Crystal, Symmetry, System, Method, Remark, Electron affinity [eV], experimental value
RbGdTe₄ (1 0 0) surface, "P4/nbm, No. 125", 6.8 Å thick film, DFT-PBEsol, -, 4.03, -
ScSiTe₃, "P3̄1m, No. 162", "sheet, 2-layer-thick film", r²SCAN+D3(BJ), -, 4.75, -
BeZnS₂, -, "(010) film, thickness ≈ 12 Å, indexed as {10-10} in the underlying hexagonal cell, Te substituted for the outermost S", DFT-r2SCAN, -, 2.88, -
RbC (0 1 0) surface, "Pnma, No. 62", 9.4 Å thick film, HISS+SOC, -, 0.54, -
Cs₂AgCuO₄ (0 1 0) surface, "Amm2, No. 38", 5.2 Å thick film, DFT-r2SCAN, -, 1.82, -
pyrite-type SiN₂ (0 0 1) surface, -, 11.1 Å thick film, DFT-HSE06, -, 1.85, -
BaOsF6, R-3, "(11-20) surface, 3.7 Å film", DFT-r2SCAN, -, 4.52, -
Tl₂HgGeTe₄ (1 0 0) surface, "I4̄2m, No. 121", 12.5 Å thick film, DFT-r2SCAN, -, 4.58, -
Cd₃Zn₂SeTe₄ (1 0 0) surface, "I4̄m2, No. 119", 4.4 Å thick film, DFT-PBEsol, -, 3.66, -
In₂GaP₂Sb (0 1 0) surface, "Cm, No. 8", 8.4 Å thick film, HSE12s, -, 3.73, -
Ba₃Sc₂Bi₄ (0 1 0) surface, "C2/m, No. 12", 9.9 Å thick film, DFT-HSE06, -, 2.94, -
Cu₂HgSiS₄ (1 0 0) surface, "I4̄2m, No. 121", 5.4 Å thick film, DFT-r2SCAN, -, 4.81, -
Rb₅ClI₄ (0 0 1) surface, "Immm, No. 71", 12.7 Å thick film, WC, -, 1.13, -
SnGeSe₄, "P2₁/m, No. 11", "sheet, 2-layer-thick film", rev-vdW-DF2, -, 5.89, -
MgZn₄Se₄Te (0 1 0) surface, "Imm2, No. 44", 6.1 Å thick film, SG4, -, 3.61, -
Cs2NaFeCl6 double perovskite, Fm-3m, "(110) surface, 10.9 Å film", DFT-r2SCAN, -, 5.57, -
Na₃CrO₄, -, "(100) film, roughly 10 angstroms thick, using the ordered phase's crystallographic axes, outermost oxygen atoms replaced by selenium", MS-B86bl, -, 4.79, -
MnSn₂O₂Cl₂, -, "Te_Cl in a sheet, 1 in every 10 substituted", r²SCAN+rVV10, not the ground state, 4.93, -
HgZn2Se3, Cc, "(010) surface, 18.5 Å film", r²SCAN+rVV10, -, 4.60, -
Ba₃Y₂O₆ (1 0 1) surface, "I4/mmm, No. 139", 12.8 Å thick film, DFT-PBEsol, -, 1.28, -
NaLaTiO₄ (1 0 0) surface, "P4/nmm, No. 129", 7.5 Å thick film, HSE12s, -, 1.24, -
CaGa2SiN4, I-42m, "(100) surface, 7.4 Å film", DFT-HSE06, -, 4.83, -
In₂PbF₄, "I4/mmm, No. 139", "sheet, thickness 1 layer", rVV10, -, 2.61, -
InSnBr₃ (112̄0) surface, "R3c, No. 161", 4.0 Å thick film, DFT-r2SCAN, -, 2.66, -
B1 ZnO (1 1 0) surface, -, 9.1 Å thick film, HSE03, -, 4.69, "ZnO (wurtzite, P63mc): electron affinity = 4.35 eV"
ZnSe (1 0 0) surface, "P4₂/mnm, No. 136", 10.3 Å thick film, DFT-PBEsol, -, 3.97, "ZnSe (cubic, F-43m): electron affinity = 4.09 eV"
BeHg₃S₄ (1 0 0) surface, "I4̄2m, No. 121", 11.2 Å thick film, r²SCAN+D3(BJ), -, 5.48, -
BaCaS₂ (112̄0) surface, "P6₃/mmc, No. 194", 8.3 Å thick film, r²SCAN+rVV10+SOC, -, 1.52, -
PbGe2Br6, -, sheet, DFT-HSE06, -, 3.92, -
RbCaSb, -, "(100) film, slab thickness of about 11 Å", DFT-PBEsol, -, 2.22, -
CsLiTiF₆ (112̄0) surface, "P312, No. 149", 5.3 Å thick film, DFT-HSE06, -, 3.11, -
InAlPSb (0 1 0) surface, "Cc, No. 9", 12.7 Å thick film, PBEsol+D3(BJ), -, 3.92, -